r2SCAN+rVV10 run on trigonal thorium dicarbide (ThC2) (P3121), wavelength: 633, thickness: 10 finished: least plasma energy over polarisations = 2.40 eV, ratio of the second-greatest to the greatest of the three principal plasma energies = 1, reflectance at 633 nm = 73 %, plasmonic quality −ε1/ε2 at 633 nm = 1.18, lightness L* = 87, redness a* = -6
DFT (PBEsol) run on tetragonal SrZrSe2 (P4/mmm), wavelength: 633, thickness: 10 finished: least plasma energy over polarisations = 5.07 eV, ratio of the second-greatest to the greatest of the three principal plasma energies = 0.94, width of the clear window above the lowest plasmon = 0.00 eV, reflectance at 633 nm = 35 %, plasmonic quality −ε1/ε2 at 633 nm = 0.42, lightness L* = 44
DFT (PBEsol) run on orthorhombic Y2SbTe5 (Amm2), wavelength: 800, thickness: 10 finished: least plasma energy over polarisations = 1.04 eV, ratio of the second-greatest to the greatest of the three principal plasma energies = 0.95, reflectance at 800 nm = 62 %, plasmonic quality −ε1/ε2 at 800 nm = 0.79, lightness L* = 72, redness a* = 6
r2SCAN meta-GGA run on KZr3C2O2 (R-3m), wavelength: 633, thickness: 10 finished: least plasma energy over polarisations = 0.32 eV, width of the clear window above the lowest plasmon = 0.06 eV, reflectance at 633 nm = 38 %, plasmonic quality −ε1/ε2 at 633 nm = 0.00, lightness L* = 63, redness a* = 6
DFT (PBEsol) run on cubic nickel diarsenide (NiAs2) (Fm-3m), wavelength: 633, thickness: 10 finished: least plasma energy over polarisations = 4.95 eV, reflectance at 633 nm = 55 %, plasmonic quality −ε1/ε2 at 633 nm = 0.00, lightness L* = 84, redness a* = -9, yellowness b* = 4
DFT (PBEsol) run on orthorhombic SrTl5 (Cmmm), wavelength: 532, thickness: 10 finished: least plasma energy over polarisations = 3.95 eV, ratio of the second-greatest to the greatest of the three principal plasma energies = 0.93, reflectance at 532 nm = 80 %, plasmonic quality −ε1/ε2 at 532 nm = 1.48, lightness L* = 91, redness a* = -2
r2SCAN meta-GGA run on cubic Li2PdSi (F-43m) finished: least plasma energy over polarisations = 7.63 eV, share of sunlight that a flat surface absorbs = 17 %, plasmonic quality −ε1/ε2 at 633 nm = 5.70, reflectance at 633 nm = 91 %, transmittance of daylight through a film 10 nm thick = 68 %
r2SCAN meta-GGA run on tetragonal K2Pt2B (I4cm) finished: least plasma energy over polarisations = 1.58 eV, share of sunlight that a flat surface absorbs = 69 %, plasmonic quality −ε1/ε2 at 633 nm = 0.00, reflectance at 633 nm = 18 %, transmittance of daylight through a film 10 nm thick = 69 %, contrast of the reflectance between polarisations at 633 nm = 13 points
r2SCAN meta-GGA run on ReOBr2 (C2/m) finished: least plasma energy over polarisations = 0.96 eV, share of sunlight that a flat surface absorbs = 56 %, plasmonic quality −ε1/ε2 at 633 nm = 0.00, reflectance at 633 nm = 44 %, transmittance of daylight through a film 10 nm thick = 93 %
r2SCAN meta-GGA run on orthorhombic Sc3RuC4 (Immm), wavelength: 633, thickness: 10 finished: least plasma energy over polarisations = 1.77 eV, reflectance at 633 nm = 48 %, plasmonic quality −ε1/ε2 at 633 nm = 0.00, lightness L* = 72, redness a* = 4, yellowness b* = 1
r2SCAN meta-GGA run on C15b ZrCu5 finished: least plasma energy over polarisations = 4.07 eV, share of sunlight that a flat surface absorbs = 38 %, plasmonic quality −ε1/ε2 at 633 nm = 0.21, reflectance at 633 nm = 62 %, share of daylight that a film 10 nm thick passes = 23 %
r2SCAN+rVV10 run on tetragonal Li2Sn5 (P4/mbm), wavelength: 633, thickness: 10 finished: least plasma energy over polarisations = 7.68 eV, reflectance at 633 nm = 87 %, plasmonic quality −ε1/ε2 at 633 nm = 1.95, lightness L* = 95, redness a* = -1, yellowness b* = 0.00
r2SCAN meta-GGA run on tetragonal Ta2NbPd2 (I4/mmm), wavelength: 633, thickness: 10 finished: least plasma energy over polarisations = 3.88 eV, energy of the lowest plasmon = 12.85 eV, width of the clear window above the lowest plasmon = 0.00 eV, reflectance at 633 nm = 54 %, plasmonic quality −ε1/ε2 at 633 nm = 0.00, lightness L* = 77
r2SCAN meta-GGA run on hexagonal Li3Pd2Pt (P-6m2), wavelength: 633, thickness: 10 finished: least plasma energy over polarisations = 3.34 eV, reflectance at 633 nm = 59 %, plasmonic quality −ε1/ε2 at 633 nm = 0.73, lightness L* = 80, redness a* = 0.00, yellowness b* = 2
DFT (PBEsol) run on LiMg4Sn2 (P4/mmm), wavelength: 250, thickness: 10 finished: least plasma energy over polarisations = 4.78 eV, ratio of the second-greatest to the greatest of the three principal plasma energies = 0.99, reflectance at 250 nm = 76 %, plasmonic quality −ε1/ε2 at 250 nm = 2.41, lightness L* = 85, redness a* = -4
r2SCAN+rVV10 run on KAc5Te6S6 (Pmm2) finished: least plasma energy over polarisations = 0.11 eV, share of sunlight that a flat surface absorbs = 43 %, plasmonic quality −ε1/ε2 at 1064 nm = 6.27, reflectance at 1064 nm = 71 %, transmittance of daylight through a film 10 nm thick = 87 %, contrast of the reflectance between polarisations at 1064 nm = 74 points